Simulation summary

formula; symmetry; case; theory; remark; result
2H-phase MoTe2 (P63/mmc) with 2.08% C-for-Te substitution (dopant concentration 5.4×10²⁰ cm⁻³); -; non-SOC calculation, bulk layered phase, ordered array of charge-neutral dopants, undoped lattice constants from r2SCAN+rVV10; r2SCAN on r2SCAN+rVV10 geometries; "not checked against measurements; other states lie between the host-like edges"; calculated change in the band gap on doping (between the host-like band edges) 0.096 eV
amorphous indium-zinc oxide (1:2 In:Zn); -; "O atom (bonded to 4 In; 2.78 Å from the defect) at an O vacancy (charge 0; the missing O was bonded to 2 In and 2 Zn; nearest metals In at 1.5 Å, Zn at 1.9 Å, Zn at 2.4 Å, In at 2.5 Å and Zn at 2.9 Å)"; LAK on r2SCAN geometries; "such values missed their lab check; a learned potential made the glass; includes a lasting rearrangement of the glass"; quadrupole coupling C_Q of ¹⁷O 1.84 MHz
the reaction SiBr2N(CH3)2* → N(CH3)2* + SiBr2* on Si-terminated Mo5Si3(110); -; -; rev-vdW-DF2; not checked against measurements; reaction energy (each species adsorbed separately) -0.59 eV
InMe3 adsorbed on bare 4H-SiC(11-20); -; molecularly adsorbed at 0.93 per nm²; ωB97M-V//r2SCAN+rVV10; "the same calculation in r2SCAN+rVV10 missed its lab check; partly dissociated, with a bond stretched by over 18%; at best metastable, as a reacted form is lower in r2SCAN+rVV10"; adsorption energy (negative if bound) -2.97 eV
CC(O)CHC(C)O on the Al/Cu-terminated η2-CuAl(001) surface, with a the longest and b the shortest cell axis; -; -; RPBE//rev-vdW-DF2; the same calculation in rev-vdW-DF2 missed its lab check; formation energy (against CH4(g), H2O(g) and H2(g)) 8.95 eV
diamond(100)-(2×1), with one H on each dimer atom, after replacing 7.9 H per nm² by Br; -; 1.01 nm² cell; HSE06//r2SCAN+rVV10; r2SCAN+rVV10 missed its lab check on level shifts; "highest occupied level of the slab's upper half (relative to vacuum) -6.72 eV; lowest unoccupied level of the slab's upper half (relative to vacuum) -1.70 eV"
reaction Ru(dmpd)2(g) + 7/6 O2(g) → Ru(s) + 11/6 Hdmpd(g) + 7/6 CO2(g); -; Hdmpd: 2,4-dimethyl-1,3-pentadiene, dmpd: 2,4-dimethylpentadienyl; ωB97M-V with measured sublimation enthalpies; this method missed its lab check; reaction enthalpy at 298 K -6.17 eV
rutile GeO2; P42/mnm; Al on Ge's site next to Ga on Ge's site, charge -1, spin 1/2, about Cs symmetry, nucleus: O with 2 Ge at 1.86 to 1.87 Å and 1 Al at 1.88 Å, 2.67 Å from the atom with the most spin, mean of 2 alike; PBEsol on HSE06 geometries; -; "isotropic ¹⁷O hyperfine coupling a -2.17 MHz; axial ¹⁷O hyperfine coupling b (A∥ = a + 2b) -6.42 MHz; quadrupole coupling eQVzz/h of ¹⁷O 5.82 MHz; net spin on the atom (in its Voronoi cell) 0.038 electrons"
regular As-As bond with added H and OH near the interface of Al2O3 on As-terminated In0.5Ga0.5As(001); -; d = 1.2 Å into In0.5Ga0.5As, interface 1: upper As-term. In0.5Ga0.5As(001)/Al2O3; r2SCAN; "one site in one model; shallow levels aren't counted; a lower structure may be missing; includes a wider rearrangement of the stack"; stable charge across the gap of In0.5Ga0.5As 0.00 e
the reaction Ti(N(CH3)2)4(g) + 2 SiH3CH3(g) → TiSi2(s) + 2 HN(CH3)2(g) + 2 CH3NCH2(g) + 2 H2(g) + 2 CH4(g); -; -; rev-vdW-DF2; this method missed its lab check, putting depositions too far uphill; "electronic reaction energy 1.62 eV; reaction free energy with each gas at 1 bar (200 °C) -1.49 eV; reaction free energy with each gas at 1 bar (300 °C) -2.11 eV; reaction free energy with each gas at 1 bar (400 °C) -2.73 eV"
amorphous indium-zinc oxide (1:3 In:Zn); -; "In atom (bonded to 4 O; 2.81 Å from the defect) at interstitial H (charge +1; as a hydroxyl; nearest metals Zn at 2.3 Å, Zn at 2.4 Å, In at 2.6 Å, In at 2.8 Å and In at 2.9 Å)"; r2SCAN; "such values missed their lab check, which had only other elements; a learned potential made the glass"; "quadrupole coupling C_Q of ¹¹⁵In 283 MHz; field-gradient asymmetry η 0.48"
CaSi; Cmcm; randomly placed Ca atoms on Si sites, 6.2 per 100 lattice sites, or 12% of the Si sites, atoms at rest, averaged over directions; PBEsol + Kubo-Greenwood; "the host has few or slow carriers, so it may be off severalfold; many defects may have changed form on relaxing"; "residual resistivity 241 μΩ cm; residual resistivity per defect concentration 39 μΩ cm per % of sites"